Relaxed structures from a DFT study of a Ga vacancy near the interface of pseudomorphic Al0.5Ga0.5N on GaN(0001)

They can include metastable forms and reference structures, such as a clean host or a free molecule. Learned potentials proposed many of the starting structures, and made any amorphous part.

A periodic cell (Al40Ga119N160, charge -1, net moment 2 μB), relaxed in HSE06:
319
Lattice="12.7344 0 0 0 11.0283 0 0 0 25.6158" pbc="T T T"
N 3.181 1.594 0.6
N 1.466 4.667 0.62
N 4.987 4.719 0.646
N 6.372 1.834 0.729
N 9.54 1.838 0.685
N 12.723 1.843 0.726
N 7.953 4.59 0.688
N 11.119 4.591 0.735
N 3.175 7.368 0.727
N 6.363 7.359 0.688
N 9.547 7.353 0.732
N 12.72 7.379 0.689
N 1.581 10.116 0.731
N 4.775 10.106 0.688
N 7.959 10.11 0.731
N 11.13 10.118 0.687
Ga 11.133 0.926 1.341
Ga 0.052 3.705 1.344
Ga 9.548 3.675 1.346
Ga 1.586 6.382 1.33
Ga 7.949 6.428 1.341
Ga 11.157 6.43 1.345
Ga 6.364 9.188 1.345
Ga 12.719 9.188 1.344
Ga 1.552 0.93 1.382
Ga 4.803 0.909 1.378
Ga 7.97 0.918 1.358
Ga 6.395 3.649 1.391
Ga 4.752 6.478 1.382
Ga 3.175 9.199 1.355
Ga 9.556 9.191 1.353
N 1.59 0.918 3.32
N 4.782 0.909 3.316
N 7.961 0.92 3.313
N 11.139 0.92 3.304
N -0.001 3.677 3.31
N 6.38 3.673 3.325
N 9.548 3.675 3.308
N 1.588 6.438 3.302
N 4.778 6.441 3.319
N 7.957 6.432 3.304
N 11.143 6.435 3.307
N 3.184 9.193 3.313
N 6.367 9.188 3.305
N 9.552 9.192 3.311
N 12.729 9.193 3.306
N 3.204 3.666 3.434
Ga 9.553 1.841 3.941
Ga 0.002 1.851 3.937
Ga 3.187 1.876 3.927
Ga 1.637 4.572 3.89
Ga 4.746 4.576 3.925
Ga 7.963 4.596 3.947
Ga 11.154 4.593 3.929
Ga 0.008 7.347 3.931
Ga 3.172 7.345 3.937
Ga 6.366 7.35 3.944
Ga 9.553 7.349 3.932
Ga 1.59 10.112 3.939
Ga 4.773 10.106 3.946
Ga 7.958 10.108 3.938
Ga 11.145 10.113 3.939
Ga 6.364 1.838 3.952
N 3.185 1.813 5.921
N 6.369 1.837 5.91
N 9.551 1.838 5.902
N 12.733 1.837 5.902
N 1.579 4.603 5.905
N 4.798 4.607 5.92
N 7.965 4.596 5.906
N 11.14 4.595 5.897
N 3.184 7.353 5.902
N 6.372 7.356 5.904
N 9.55 7.353 5.897
N 12.732 7.355 5.898
N 1.589 10.105 5.902
N 4.779 10.104 5.905
N 7.96 10.11 5.9
N 11.141 10.111 5.901
Ga 1.593 0.917 6.529
Ga 4.772 0.916 6.534
Ga 7.96 0.919 6.531
Ga 11.145 0.921 6.528
Ga 0.006 3.682 6.521
Ga 3.184 3.677 6.479
Ga 6.368 3.68 6.534
Ga 9.555 3.678 6.528
Ga 1.59 6.427 6.521
Ga 4.777 6.432 6.53
Ga 7.96 6.433 6.529
Ga 11.144 6.431 6.522
Ga -0.001 9.188 6.525
Ga 3.182 9.187 6.528
Ga 6.369 9.19 6.53
Ga 9.551 9.189 6.526
N 1.587 0.916 8.497
N 4.779 0.916 8.497
N 7.96 0.918 8.495
N 11.141 0.918 8.49
N 3.184 3.676 8.474
N 6.372 3.674 8.5
N 9.551 3.676 8.491
N 12.731 3.675 8.492
N 1.591 6.437 8.49
N 4.776 6.438 8.498
N 7.96 6.433 8.491
N 11.141 6.433 8.49
N 3.183 9.191 8.494
N 6.369 9.19 8.492
N 9.55 9.189 8.491
N 12.732 9.19 8.489
Ga 3.184 1.844 9.105
Ga 6.367 1.837 9.122
Ga 9.552 1.839 9.117
Ga 12.732 1.838 9.118
Ga 1.597 4.593 9.102
Ga 4.769 4.592 9.108
Ga 7.961 4.595 9.118
Ga 11.143 4.594 9.117
Ga 0.001 7.352 9.114
Ga 3.181 7.352 9.118
Ga 6.368 7.352 9.119
Ga 9.55 7.351 9.118
Ga 1.589 10.109 9.119
Ga 4.776 10.109 9.119
Ga 7.958 10.108 9.121
Ga 11.143 10.11 9.116
N 3.185 1.839 11.073
N 6.365 1.836 11.086
N 9.552 1.839 11.078
N 12.73 1.836 11.083
N 1.593 4.596 11.071
N 4.772 4.593 11.079
N 7.961 4.597 11.079
N 11.139 4.594 11.083
N 0 7.353 11.076
N 3.18 7.351 11.084
N 6.37 7.354 11.079
N 9.547 7.351 11.082
N 1.588 10.107 11.084
N 4.777 10.109 11.08
N 7.956 10.108 11.084
N 11.143 10.11 11.077
Ga 1.593 0.921 11.701
Ga 4.771 0.918 11.713
Ga 7.96 0.92 11.706
Ga 11.139 0.918 11.715
Ga 0.002 3.678 11.701
Ga 3.18 3.675 11.71
Ga 6.367 3.678 11.702
Ga 9.548 3.675 11.716
Ga 1.588 6.43 11.711
Ga 4.776 6.433 11.702
Ga 7.956 6.432 11.716
Ga 11.143 6.434 11.704
Ga 3.184 9.191 11.705
Ga 6.364 9.189 11.717
Ga 9.552 9.191 11.705
Ga 12.731 9.188 11.715
N 1.621 0.937 13.659
N 4.744 0.902 13.684
N 7.988 0.937 13.662
N 11.11 0.901 13.685
N 0.029 3.694 13.659
N 3.152 3.659 13.682
N 6.396 3.694 13.66
N 9.519 3.659 13.685
N 1.56 6.416 13.682
N 7.928 6.416 13.686
N 4.805 6.451 13.66
N 11.171 6.451 13.66
N 3.213 9.208 13.661
N 6.336 9.173 13.686
N 9.58 9.208 13.661
N 12.702 9.173 13.684
Ga 0.001 1.84 14.274
Al 3.181 1.838 14.261
Ga 6.368 1.84 14.276
Al 9.548 1.838 14.264
Al 1.589 4.595 14.261
Ga 4.776 4.597 14.275
Al 7.956 4.595 14.263
Ga 11.144 4.597 14.275
Ga 3.184 7.353 14.274
Al 6.364 7.351 14.263
Ga 9.552 7.354 14.277
Al 12.732 7.352 14.262
Ga 1.592 10.111 14.275
Al 4.773 10.109 14.263
Ga 7.96 10.111 14.278
Al 11.14 10.108 14.264
N 3.149 1.82 16.158
N 9.516 1.82 16.159
N 0.026 1.855 16.233
N 6.394 1.855 16.235
N 1.557 4.577 16.157
N 4.802 4.612 16.233
N 7.925 4.577 16.159
N 11.169 4.613 16.233
N 6.333 7.334 16.159
N 12.699 7.334 16.158
N 3.211 7.369 16.233
N 9.577 7.37 16.235
N 1.618 10.126 16.233
N 4.742 10.091 16.159
N 7.986 10.126 16.235
N 11.107 10.091 16.159
Al 1.595 0.922 16.797
Ga 4.764 0.914 16.802
Al 7.963 0.922 16.799
Ga 11.131 0.914 16.803
Al 0.003 3.68 16.796
Ga 3.172 3.672 16.801
Al 6.371 3.68 16.798
Ga 9.54 3.671 16.803
Ga 1.58 6.429 16.801
Al 4.779 6.437 16.797
Ga 7.948 6.428 16.804
Al 11.145 6.437 16.798
Al 3.187 9.194 16.796
Ga 6.356 9.185 16.803
Al 9.554 9.193 16.801
Ga 12.723 9.185 16.802
N 1.623 0.939 18.689
N 7.992 0.938 18.692
N 0.03 3.697 18.687
N 6.4 3.697 18.691
N 4.808 6.455 18.69
N 11.173 6.454 18.69
N 3.215 9.212 18.687
N 9.582 9.21 18.694
N 4.742 0.901 18.759
N 11.106 0.9 18.759
N 3.15 3.659 18.758
N 9.516 3.658 18.76
N 1.557 6.417 18.756
N 7.926 6.416 18.761
N 6.334 9.173 18.761
N 12.699 9.173 18.759
Ga 0.004 1.844 19.328
Al 3.174 1.835 19.329
Ga 6.375 1.843 19.33
Al 9.543 1.836 19.334
Al 1.582 4.594 19.327
Ga 4.781 4.602 19.331
Al 7.952 4.593 19.333
Ga 11.147 4.602 19.333
Al 6.36 7.35 19.332
Ga 3.189 7.36 19.329
Ga 9.557 7.357 19.338
Al 12.725 7.35 19.331
Ga 1.597 10.113 19.331
Al 4.767 10.105 19.33
Ga 7.965 10.114 19.336
Al 11.134 10.106 19.334
N 3.144 1.818 21.218
N 9.513 1.819 21.224
N 1.552 4.578 21.212
N 7.923 4.577 21.222
N 6.332 7.334 21.221
N 12.693 7.334 21.218
N 4.738 10.088 21.219
N 11.104 10.089 21.224
N 0.024 1.855 21.28
N 6.398 1.856 21.286
N 4.803 4.615 21.288
N 11.168 4.615 21.287
N 3.212 7.375 21.282
N 9.578 7.37 21.296
N 1.618 10.125 21.287
N 7.987 10.127 21.295
Al 1.587 0.92 21.854
Ga 4.766 0.912 21.854
Al 7.963 0.923 21.868
Ga 11.13 0.914 21.868
Al 0.001 3.679 21.861
Ga 3.164 3.676 21.855
Al 6.372 3.679 21.859
Ga 9.54 3.672 21.871
Ga 1.579 6.431 21.862
Al 4.776 6.443 21.859
Ga 7.946 6.427 21.87
Al 11.148 6.436 21.872
Al 3.185 9.195 21.867
Ga 6.354 9.185 21.868
Al 9.554 9.193 21.871
Ga 12.72 9.182 21.87
N 1.614 0.94 23.74
N 0.025 3.688 23.737
N 6.399 3.693 23.748
N 4.803 6.462 23.746
N 4.744 0.901 23.805
N 7.99 0.939 23.762
N 11.102 0.899 23.822
N 3.143 3.659 23.81
N 9.512 3.658 23.823
N 1.56 6.428 23.798
N 7.919 6.413 23.826
N 11.177 6.452 23.763
N 3.215 9.219 23.76
N 6.328 9.172 23.824
N 9.582 9.209 23.763
N 12.696 9.173 23.822
Al 3.17 1.845 24.345
Ga 6.367 1.844 24.391
Al 9.544 1.839 24.403
Ga 0.002 1.851 24.394
Al 1.572 4.602 24.436
Ga 4.758 4.595 24.35
Al 7.948 4.59 24.405
Ga 11.158 4.594 24.409
Al 0.001 7.346 24.414
Al 6.354 7.348 24.405
Ga 3.178 7.357 24.394
Ga 9.557 7.351 24.399
Ga 1.59 10.12 24.396
Al 4.766 10.113 24.404
Ga 7.961 10.112 24.396
Al 11.136 10.109 24.406

A periodic cell (Al40Ga119N160, charge -2, net moment 1 μB), relaxed in HSE06:
319
Lattice="12.7344 0 0 0 11.0283 0 0 0 25.6158" pbc="T T T"
N 3.194 1.661 0.619
N 1.437 4.699 0.619
N 4.991 4.722 0.648
N 6.374 1.822 0.732
N 9.542 1.831 0.691
N 12.729 1.84 0.731
N 7.95 4.582 0.692
N 11.112 4.585 0.742
N 6.368 7.346 0.693
N 9.544 7.348 0.738
N 3.172 7.369 0.732
N 12.705 7.385 0.695
N 1.566 10.101 0.742
N 4.796 10.077 0.695
N 7.963 10.102 0.734
N 11.126 10.118 0.69
Ga 4.729 0.929 1.334
Ga 11.148 0.927 1.34
Ga 1.639 0.967 1.341
Ga 0.062 3.698 1.341
Ga 9.545 3.667 1.345
Ga 1.576 6.395 1.331
Ga 7.948 6.418 1.343
Ga 11.157 6.423 1.346
Ga 3.176 9.213 1.346
Ga 6.363 9.182 1.347
Ga 12.72 9.194 1.345
Ga 7.961 0.913 1.356
Ga 6.384 3.632 1.386
Ga 4.747 6.479 1.383
Ga 9.558 9.189 1.354
N 1.591 0.92 3.315
N 4.782 0.908 3.31
N 7.962 0.918 3.317
N 11.139 0.921 3.308
N 6.377 3.673 3.326
N 9.546 3.674 3.311
N 12.732 3.679 3.314
N 1.583 6.447 3.309
N 4.779 6.446 3.324
N 7.956 6.429 3.309
N 11.141 6.434 3.313
N 3.184 9.194 3.314
N 6.371 9.186 3.312
N 9.552 9.19 3.315
N 12.725 9.194 3.314
N 3.199 3.687 3.502
Ga 0.012 1.847 3.923
Ga 6.354 1.832 3.938
Ga 9.553 1.839 3.937
Ga 3.188 1.879 3.896
Ga 1.628 4.582 3.895
Ga 4.75 4.583 3.929
Ga 7.959 4.592 3.943
Ga 11.153 4.59 3.925
Ga 9.552 7.348 3.93
Ga 0.004 7.352 3.931
Ga 3.171 7.351 3.933
Ga 6.367 7.352 3.943
Ga 1.591 10.122 3.924
Ga 4.773 10.114 3.932
Ga 7.957 10.109 3.935
Ga 11.144 10.115 3.937
N 3.185 1.812 5.919
N 6.369 1.838 5.908
N 9.55 1.839 5.905
N 12.732 1.839 5.902
N 1.569 4.612 5.918
N 4.806 4.614 5.932
N 7.965 4.596 5.908
N 11.137 4.596 5.9
N 3.183 7.354 5.906
N 6.373 7.357 5.908
N 9.549 7.353 5.9
N 12.728 7.358 5.904
N 1.588 10.106 5.9
N 4.779 10.104 5.904
N 7.96 10.111 5.903
N 11.139 10.113 5.904
Ga 1.596 0.92 6.518
Ga 4.769 0.918 6.523
Ga 7.958 0.921 6.525
Ga 11.147 0.924 6.522
Ga 0.003 3.681 6.518
Ga 3.183 3.677 6.45
Ga 6.369 3.679 6.531
Ga 9.554 3.678 6.524
Ga 1.588 6.431 6.521
Ga 4.777 6.436 6.53
Ga 7.959 6.433 6.525
Ga 11.143 6.432 6.52
Ga 0 9.192 6.52
Ga 3.181 9.191 6.52
Ga 6.367 9.192 6.525
Ga 9.551 9.191 6.523
N 1.586 0.918 8.495
N 4.78 0.917 8.495
N 7.96 0.918 8.495
N 11.14 0.919 8.49
N 3.184 3.678 8.466
N 6.373 3.674 8.502
N 9.551 3.677 8.492
N 12.729 3.675 8.495
N 1.59 6.44 8.494
N 4.775 6.441 8.502
N 7.959 6.434 8.492
N 11.14 6.434 8.492
N 3.182 9.193 8.493
N 6.369 9.191 8.492
N 9.55 9.19 8.493
N 12.732 9.192 8.489
Ga 3.184 1.847 9.093
Ga 6.366 1.837 9.117
Ga 9.552 1.84 9.113
Ga 12.733 1.839 9.113
Ga 1.598 4.593 9.093
Ga 4.767 4.592 9.099
Ga 7.96 4.596 9.116
Ga 11.143 4.595 9.115
Ga 0 7.354 9.111
Ga 3.18 7.355 9.115
Ga 6.368 7.354 9.115
Ga 9.55 7.351 9.115
Ga 1.589 10.111 9.113
Ga 4.775 10.111 9.113
Ga 7.958 10.109 9.116
Ga 11.143 10.111 9.111
N 3.185 1.84 11.068
N 6.365 1.836 11.085
N 9.552 1.84 11.077
N 12.729 1.837 11.082
N 1.593 4.597 11.068
N 4.772 4.594 11.075
N 7.962 4.598 11.079
N 11.138 4.595 11.083
N -0.001 7.355 11.076
N 3.18 7.352 11.083
N 6.37 7.355 11.079
N 9.547 7.352 11.082
N 1.588 10.107 11.082
N 4.777 10.11 11.078
N 7.956 10.108 11.083
N 11.143 10.111 11.076
Ga 1.594 0.922 11.695
Ga 4.77 0.919 11.708
Ga 7.96 0.921 11.703
Ga 11.14 0.918 11.712
Ga 0.003 3.679 11.696
Ga 3.18 3.675 11.704
Ga 6.366 3.679 11.698
Ga 9.548 3.675 11.713
Ga 1.588 6.43 11.707
Ga 4.776 6.433 11.697
Ga 7.956 6.433 11.714
Ga 11.143 6.435 11.701
Ga 3.184 9.192 11.701
Ga 6.364 9.19 11.713
Ga 9.552 9.192 11.702
Ga 12.731 9.19 11.711
N 1.621 0.938 13.655
N 4.744 0.902 13.68
N 7.989 0.937 13.66
N 11.11 0.902 13.682
N 0.029 3.695 13.655
N 3.152 3.659 13.678
N 6.397 3.695 13.657
N 9.519 3.659 13.683
N 1.56 6.416 13.679
N 7.928 6.416 13.684
N 4.805 6.451 13.656
N 11.171 6.452 13.659
N 3.213 9.209 13.658
N 6.336 9.173 13.683
N 9.58 9.208 13.659
N 12.702 9.173 13.682
Ga 0.002 1.84 14.271
Al 3.181 1.839 14.258
Ga 6.368 1.84 14.273
Al 9.548 1.838 14.262
Al 1.589 4.595 14.258
Ga 4.776 4.597 14.272
Al 7.956 4.595 14.261
Ga 11.144 4.597 14.274
Ga 3.185 7.353 14.272
Al 6.364 7.352 14.261
Ga 9.552 7.354 14.276
Al 12.732 7.352 14.26
Ga 1.593 10.112 14.272
Al 4.773 10.11 14.26
Ga 7.96 10.111 14.276
Al 11.14 10.109 14.262
N 3.15 1.82 16.152
N 9.517 1.82 16.156
N 0.026 1.855 16.228
N 6.395 1.855 16.23
N 1.558 4.577 16.152
N 4.803 4.612 16.229
N 7.925 4.577 16.156
N 11.169 4.613 16.23
N 6.334 7.334 16.156
N 12.7 7.334 16.154
N 3.211 7.369 16.229
N 9.578 7.37 16.233
N 1.618 10.126 16.228
N 4.742 10.091 16.154
N 7.987 10.126 16.233
N 11.108 10.09 16.156
Al 1.595 0.922 16.795
Ga 4.764 0.914 16.801
Al 7.963 0.922 16.799
Ga 11.131 0.914 16.804
Al 0.003 3.68 16.796
Ga 3.173 3.671 16.8
Al 6.371 3.68 16.798
Ga 9.54 3.671 16.804
Ga 1.581 6.429 16.802
Al 4.779 6.437 16.798
Ga 7.948 6.428 16.805
Al 11.146 6.437 16.799
Al 3.187 9.194 16.795
Ga 6.356 9.185 16.804
Al 9.555 9.194 16.802
Ga 12.723 9.185 16.803
N 1.624 0.938 18.683
N 7.993 0.938 18.688
N 0.031 3.697 18.683
N 6.4 3.697 18.687
N 4.809 6.454 18.687
N 11.174 6.454 18.688
N 3.216 9.212 18.683
N 9.583 9.209 18.692
N 4.743 0.9 18.753
N 11.107 0.9 18.756
N 3.15 3.659 18.752
N 9.517 3.657 18.758
N 1.558 6.417 18.753
N 7.926 6.415 18.759
N 6.335 9.172 18.758
N 12.7 9.173 18.756
Ga 0.006 1.843 19.332
Al 3.175 1.835 19.33
Ga 6.375 1.843 19.334
Al 9.543 1.834 19.337
Al 1.583 4.593 19.331
Ga 4.781 4.6 19.336
Al 7.952 4.591 19.336
Ga 11.149 4.601 19.337
Al 6.359 7.349 19.336
Al 12.726 7.35 19.335
Ga 3.19 7.36 19.334
Ga 9.558 7.356 19.342
Ga 1.599 10.114 19.336
Al 4.767 10.105 19.334
Ga 7.966 10.114 19.341
Al 11.135 10.106 19.338
N 3.146 1.816 21.209
N 9.514 1.818 21.223
N 1.552 4.577 21.209
N 7.923 4.575 21.221
N 6.332 7.332 21.221
N 12.694 7.333 21.217
N 4.738 10.087 21.216
N 11.105 10.088 21.224
N 0.025 1.855 21.277
N 6.4 1.855 21.281
N 4.803 4.613 21.286
N 11.168 4.614 21.287
N 3.214 7.375 21.281
N 9.579 7.369 21.296
N 1.62 10.125 21.284
N 7.988 10.126 21.294
Al 1.593 0.923 21.867
Ga 4.763 0.914 21.868
Al 7.963 0.923 21.874
Ga 11.133 0.914 21.876
Al 0.004 3.678 21.867
Ga 3.162 3.666 21.872
Al 6.37 3.677 21.866
Ga 9.54 3.67 21.878
Ga 1.58 6.429 21.869
Al 4.775 6.439 21.867
Ga 7.945 6.426 21.877
Al 11.15 6.435 21.878
Al 3.186 9.197 21.877
Ga 6.351 9.185 21.877
Al 9.556 9.193 21.877
Ga 12.725 9.183 21.88
N 1.612 0.94 23.738
N 0.025 3.687 23.738
N 6.399 3.691 23.749
N 4.803 6.458 23.75
N 4.754 0.897 23.798
N 7.994 0.936 23.762
N 11.103 0.898 23.823
N 3.139 3.654 23.807
N 9.512 3.655 23.826
N 1.56 6.43 23.799
N 7.92 6.409 23.828
N 11.178 6.45 23.765
N 3.216 9.22 23.762
N 6.33 9.167 23.825
N 9.583 9.206 23.765
N 12.697 9.172 23.824
Ga 0.013 1.847 24.405
Al 3.175 1.83 24.447
Ga 6.362 1.837 24.399
Al 9.545 1.834 24.41
Al 1.578 4.598 24.447
Ga 4.745 4.582 24.358
Al 7.945 4.584 24.411
Ga 11.163 4.589 24.418
Al 0.002 7.346 24.423
Al 6.352 7.344 24.412
Ga 9.558 7.348 24.406
Ga 3.178 7.36 24.402
Ga 1.595 10.132 24.418
Al 4.765 10.118 24.422
Ga 7.96 10.109 24.401
Al 11.139 10.107 24.412

A periodic cell (Al40Ga119N160, charge -3), relaxed in HSE06:
319
Lattice="12.7344 0 0 0 11.0283 0 0 0 25.6158" pbc="T T T"
N 3.18 1.634 0.615
N 1.413 4.701 0.615
N 6.377 1.835 0.732
N 9.548 1.833 0.691
N 12.727 1.836 0.733
N 7.984 4.582 0.695
N 11.117 4.583 0.745
N 4.923 4.688 0.686
N 3.185 7.37 0.733
N 6.388 7.381 0.696
N 9.553 7.351 0.74
N 12.71 7.382 0.697
N 1.565 10.091 0.745
N 4.801 10.087 0.698
N 7.972 10.119 0.737
N 11.129 10.117 0.691
Ga 4.732 0.948 1.326
Ga 11.145 0.926 1.339
Ga 1.634 0.954 1.34
Ga 0.057 3.696 1.341
Ga 6.325 3.694 1.341
Ga 9.544 3.672 1.344
Ga 1.597 6.389 1.324
Ga 4.77 6.402 1.339
Ga 7.941 6.415 1.329
Ga 11.161 6.421 1.343
Ga 3.188 9.205 1.341
Ga 6.369 9.188 1.343
Ga 12.721 9.188 1.343
Ga 7.955 0.931 1.352
Ga 9.556 9.191 1.351
N 1.585 0.913 3.318
N 4.782 0.911 3.309
N 7.963 0.922 3.319
N 11.138 0.92 3.311
N 6.38 3.676 3.317
N 9.549 3.673 3.316
N 12.726 3.676 3.318
N 1.585 6.446 3.308
N 4.782 6.45 3.316
N 7.959 6.431 3.307
N 11.142 6.433 3.315
N 3.185 9.195 3.315
N 6.374 9.192 3.315
N 9.552 9.192 3.317
N 12.723 9.192 3.316
N 3.183 3.677 3.587
Ga 0.011 1.846 3.921
Ga 6.354 1.845 3.921
Ga 9.552 1.841 3.933
Ga 3.185 1.865 3.897
Ga 1.616 4.587 3.897
Ga 4.752 4.586 3.889
Ga 7.953 4.591 3.927
Ga 11.149 4.589 3.923
Ga 3.182 7.346 3.916
Ga 9.55 7.347 3.922
Ga 0.007 7.35 3.925
Ga 6.363 7.351 3.925
Ga 1.591 10.116 3.92
Ga 4.776 10.117 3.923
Ga 7.957 10.113 3.929
Ga 11.144 10.114 3.933
N 3.184 1.798 5.928
N 6.369 1.838 5.905
N 9.551 1.839 5.906
N 12.731 1.838 5.905
N 1.556 4.618 5.928
N 4.811 4.618 5.924
N 7.966 4.597 5.904
N 11.135 4.596 5.902
N 3.183 7.355 5.902
N 6.375 7.359 5.903
N 9.55 7.355 5.899
N 12.727 7.359 5.903
N 1.586 10.103 5.902
N 4.781 10.103 5.903
N 7.962 10.113 5.903
N 11.139 10.113 5.905
Ga 3.184 3.678 6.405
Ga 1.594 0.916 6.516
Ga 4.773 0.916 6.517
Ga 7.955 0.923 6.517
Ga 11.145 0.924 6.518
Ga -0.001 3.681 6.517
Ga 6.366 3.682 6.517
Ga 9.551 3.679 6.517
Ga 1.588 6.435 6.516
Ga 4.778 6.435 6.515
Ga 7.958 6.433 6.514
Ga 11.143 6.432 6.513
Ga -0.001 9.191 6.515
Ga 3.183 9.19 6.511
Ga 6.368 9.191 6.515
Ga 9.55 9.191 6.517
N 1.584 0.916 8.497
N 4.782 0.917 8.495
N 7.961 0.919 8.492
N 11.14 0.919 8.49
N 3.183 3.678 8.452
N 6.373 3.674 8.498
N 9.55 3.677 8.49
N 12.727 3.674 8.498
N 1.59 6.443 8.494
N 4.776 6.442 8.496
N 7.96 6.434 8.488
N 11.14 6.434 8.491
N 3.183 9.194 8.49
N 6.369 9.192 8.489
N 9.55 9.19 8.491
N 12.731 9.192 8.489
Ga 6.366 1.838 9.109
Ga 9.551 1.84 9.107
Ga 12.732 1.838 9.109
Ga 3.184 1.851 9.079
Ga 1.602 4.592 9.08
Ga 4.764 4.591 9.082
Ga 7.959 4.596 9.107
Ga 11.142 4.595 9.11
Ga 0.001 7.354 9.106
Ga 3.182 7.355 9.107
Ga 6.367 7.354 9.106
Ga 9.549 7.351 9.108
Ga 1.59 10.11 9.108
Ga 4.776 10.112 9.105
Ga 7.957 10.11 9.109
Ga 11.143 10.111 9.106
N 3.185 1.841 11.061
N 6.366 1.837 11.081
N 9.552 1.841 11.074
N 12.729 1.837 11.081
N 1.594 4.597 11.061
N 4.772 4.595 11.067
N 7.962 4.599 11.075
N 11.138 4.596 11.08
N -0.001 7.355 11.074
N 3.18 7.353 11.079
N 6.371 7.355 11.074
N 9.548 7.353 11.079
N 1.588 10.107 11.079
N 4.777 10.11 11.074
N 7.957 10.109 11.079
N 11.143 10.112 11.073
Ga 1.596 0.923 11.688
Ga 4.77 0.921 11.699
Ga 7.96 0.922 11.697
Ga 11.14 0.919 11.708
Ga 0.004 3.68 11.689
Ga 3.181 3.676 11.694
Ga 6.365 3.68 11.689
Ga 9.548 3.676 11.707
Ga 1.589 6.43 11.699
Ga 4.776 6.432 11.688
Ga 7.956 6.433 11.707
Ga 11.143 6.436 11.696
Ga 3.185 9.192 11.695
Ga 6.364 9.19 11.707
Ga 9.552 9.193 11.697
Ga 12.732 9.19 11.707
N 1.622 0.939 13.649
N 4.806 6.452 13.649
N 4.744 0.903 13.674
N 7.99 0.938 13.655
N 11.111 0.902 13.679
N 0.03 3.696 13.65
N 3.153 3.66 13.671
N 6.398 3.696 13.65
N 9.52 3.659 13.678
N 1.56 6.417 13.674
N 7.929 6.417 13.678
N 11.172 6.453 13.654
N 3.214 9.21 13.653
N 6.337 9.174 13.678
N 9.581 9.209 13.654
N 12.703 9.174 13.678
Ga 0.003 1.841 14.267
Al 3.182 1.84 14.252
Ga 6.368 1.841 14.268
Al 9.549 1.839 14.258
Al 1.591 4.596 14.252
Ga 4.777 4.598 14.266
Al 7.957 4.596 14.256
Ga 11.145 4.598 14.27
Al -0.001 7.353 14.256
Ga 3.186 7.354 14.266
Al 6.365 7.353 14.256
Ga 9.553 7.355 14.273
Ga 1.594 10.113 14.268
Al 4.774 10.111 14.255
Ga 7.961 10.112 14.272
Al 11.141 10.11 14.258
N 3.151 1.821 16.145
N 1.559 4.578 16.146
N 7.927 4.578 16.149
N 6.335 7.335 16.149
N 12.701 7.335 16.149
N 4.744 10.092 16.148
N 9.518 1.821 16.151
N 0.028 1.856 16.223
N 6.397 1.856 16.223
N 4.804 4.614 16.221
N 11.171 4.614 16.225
N 3.212 7.37 16.222
N 9.579 7.371 16.227
N 1.62 10.127 16.223
N 7.988 10.127 16.227
N 11.109 10.091 16.151
Al 1.597 0.924 16.793
Ga 4.766 0.915 16.799
Al 7.964 0.924 16.797
Ga 11.133 0.915 16.802
Al 0.005 3.681 16.794
Ga 3.174 3.672 16.797
Al 6.372 3.681 16.794
Ga 9.541 3.672 16.802
Ga 1.583 6.429 16.8
Al 4.781 6.438 16.794
Ga 7.949 6.429 16.803
Al 11.148 6.438 16.797
Al 3.189 9.195 16.793
Ga 6.357 9.186 16.802
Al 9.556 9.195 16.8
Ga 12.725 9.186 16.802
N 1.626 0.94 18.677
N 4.744 0.902 18.747
N 7.995 0.939 18.683
N 0.033 3.698 18.678
N 3.152 3.66 18.744
N 6.402 3.699 18.679
N 1.559 6.418 18.748
N 4.811 6.456 18.679
N 11.176 6.455 18.683
N 3.218 9.213 18.677
N 9.585 9.21 18.688
N 11.109 0.901 18.751
N 9.519 3.659 18.752
N 7.928 6.417 18.753
N 6.336 9.173 18.752
N 12.702 9.174 18.751
Ga 0.009 1.845 19.333
Al 3.177 1.838 19.332
Ga 6.376 1.846 19.335
Al 9.544 1.836 19.337
Al 1.587 4.594 19.332
Ga 4.783 4.602 19.338
Al 7.952 4.593 19.337
Ga 11.151 4.602 19.339
Al 6.361 7.35 19.337
Ga 3.193 7.361 19.336
Ga 9.56 7.357 19.345
Al 12.728 7.35 19.336
Ga 1.602 10.116 19.338
Al 4.768 10.107 19.334
Ga 7.967 10.116 19.343
Al 11.137 10.107 19.339
N 3.148 1.819 21.205
N 9.516 1.819 21.218
N 1.556 4.578 21.206
N 7.925 4.577 21.215
N 6.334 7.334 21.216
N 12.696 7.335 21.214
N 4.74 10.089 21.212
N 11.107 10.09 21.221
N 0.027 1.856 21.273
N 6.402 1.857 21.275
N 4.807 4.616 21.276
N 11.171 4.616 21.283
N 3.216 7.377 21.276
N 9.581 7.37 21.293
N 1.622 10.126 21.281
N 7.99 10.128 21.29
Al 1.598 0.926 21.87
Ga 4.764 0.918 21.873
Al 7.963 0.926 21.878
Ga 11.135 0.916 21.879
Al 0.009 3.68 21.87
Ga 3.172 3.672 21.89
Al 6.369 3.681 21.877
Ga 9.54 3.673 21.884
Ga 1.585 6.429 21.875
Al 4.778 6.437 21.878
Ga 7.944 6.426 21.884
Al 11.152 6.436 21.882
Al 3.19 9.198 21.881
Ga 6.351 9.184 21.883
Al 9.557 9.194 21.88
Ga 12.728 9.184 21.884
N 1.611 0.941 23.735
N 0.027 3.687 23.736
N 6.408 3.689 23.743
N 4.805 6.469 23.744
N 4.757 0.902 23.797
N 7.998 0.937 23.76
N 11.105 0.897 23.822
N 3.145 3.657 23.805
N 9.517 3.656 23.824
N 1.564 6.431 23.798
N 7.922 6.411 23.827
N 11.181 6.45 23.765
N 3.218 9.226 23.762
N 6.333 9.173 23.823
N 9.586 9.207 23.765
N 12.699 9.172 23.824
Ga 0.016 1.849 24.407
Al 9.546 1.837 24.413
Ga 6.364 1.85 24.405
Al 7.94 4.583 24.425
Ga 11.167 4.588 24.424
Al 0.009 7.343 24.427
Al 6.348 7.343 24.426
Ga 9.557 7.346 24.411
Ga 3.19 7.358 24.408
Ga 1.601 10.134 24.423
Al 4.767 10.126 24.427
Ga 7.96 10.113 24.407
Al 11.141 10.107 24.414
Al 3.176 1.843 24.451
Al 1.592 4.593 24.451
Ga 4.759 4.592 24.466
